Simulation summary

2H-NbS2 (P63/mmc) by rVV10 -> lowest optical phonon at the zone centre (negative if imaginary) 32.36 cm⁻¹
AuTi6Te2 (P-62m) by r²SCAN -> energy of formation -0.46 eV per atom
SnGeO2 (P4mm), -4.5% biaxial strain in the (001) plane, other dimensions held by LDA -> energy relative to the unstrained cell 48.87 meV/atom, mean in-plane stress, positive in tension -13.22 GPa
In2CuAgTe4 (I-4), under 4 GPa by PBEsol0 -> calculated smallest direct gap 1.682 eV
ordered In1.5Al0.5S3 (R3) by HSE -> calculated band gap 1.95 eV
ZnTl2SiP4 (I-42m) by rev-vdW-DF2 -> lowest optical phonon at the zone centre (negative if imaginary) 51.86 cm⁻¹
ordered Zn0.25Hg0.75S (P-43m) by r²SCAN -> volume 24.3 Å³ per atom
HfTi2C3 (P-3m1) by HSE -> volume 12.9 Å³ per atom
Sr2AsBr (R-3m), +3.6% (0001) biaxial strain by mBEEF -> calculated band gap 2.24 eV
RhBa2 (P6_3mc) by HSE12 -> volume 44.1 Å³ per atom
Li6YLuAs4 (C2/m) by PET-MAD-S 1.6+D3(BJ) (machine-learned potential) -> shear modulus (Hill average) 48.50 GPa, Young's modulus (Hill average) 114.4 GPa, highest zone-centre vibration of the computed cell 491.7 cm⁻¹, energy of mixing from Li3YAs2 and Li3LuAs2 in the P-3m1 structure 0.841 meV/atom, Poisson's ratio (Hill average) 0.179, longitudinal speed of sound in a polycrystal 4.960 km/s
MgAgLa2 (Amm2) by MS-PBEl -> calculated band gap 0.00 eV
ordered Hf3Te0.5Se1.5 (Amm2) by HSE -> density of states within about 0.2 eV of the Fermi level 0.229 states/eV per atom
Nb3Se2Te4 (P3m1), under 1 GPa by HISS -> density of states within about 0.2 eV of the Fermi level 0.794 states/eV per atom
ScTaN2 (R3m) by sX-LDA (remark: doubtful) -> calculated smallest direct gap 0.513 eV
ordered Cs0.5Rb0.5VP2 (F-43m) by PET-MAD-S 1.6 (machine-learned potential) -> lowest optical phonon at the zone centre (negative if imaginary) 25.63 cm⁻¹